Calculated properties

[PET-OMAD-S (machine-learned potential)] TlSbO3 (space group R-3) (remark: doubtful: it relaxed to a cell whose proportions differ from the given one's by over 8%): Voigt–Reuss–Hill shear modulus = 10.30 GPa, VRH-averaged elastic modulus E = 26.31 GPa, elastic modulus C11 = 103.8 GPa, elastic modulus C12 = 44.89 GPa, elastic modulus C13 = 2.24 GPa, elastic modulus C33 = 4.98 GPa
[LDA] WMoO6 (space group P4mm): lattice parameter c = 3.904 Å, density = 5.727 g cm⁻³
[TPSS] La4Hf3O12 (space group R-3): electron effective mass m* = 1.72 mₑ
[PBEsol] hexagonal MoN2Zr (space group No. 187), (10-10) in-plane biaxial strain of -2%: density of states N(E) averaged over approximately E_F ± 0.2 eV = 0.561 states/eV per atom, E_strain = 14.63 meV atom⁻¹, ⟨σ_∥⟩ (tension positive) = -10.96 GPa
[RPBE] bismuth(III) oxyiodide (BiOI), free-standing 2D crystal: EA = 4.4 eV
[MS2] rhombohedral P2RuZn (space group No. 160): density of states N(E) averaged over approximately E_F ± 0.2 eV = 0.684 states/eV per atom, mean carrier speed at the Fermi energy = 3.789 10⁵ m/s
[r2SCAN] orthorhombic HfSi2Ta2V (space group No. 38), at 6 GPa: lattice parameter a = 4.396 Å, unit-cell parameter b = 3.496 Å, lattice parameter c = 12.16 Å, density = 11.50 g cm⁻³, mean NN distance = 2.558 Å
[LDA] cubic rubidium nickel trifluoride (RbNiF3) (space group No. 221): polycrystalline shear wave velocity = 3.102 km/s, Debye temperature (elastic) = 445.0 K; vs experiment: RbNiF3 (P63/mmc): Debye temperature = 325 K (single crystal, calorimetric, low temperature, lattice part after subtracting calculated spin-wave specific heat, ac calorimetry)